Calculations on interstitial S at the asymmetric 70° grain boundary (10 -6 -4 1)/(8 -6 -2 -9) in hcp Ru (site ranked 40 of 76 from the most stable by a learned potential, 0.99 solute atoms per nm²) with r2SCAN (remark: not checked against measurements) yield a solute energy relative to that at its most favourable site in bulk Ru (negative values indicate a segregation tendency) of -1.03 eV.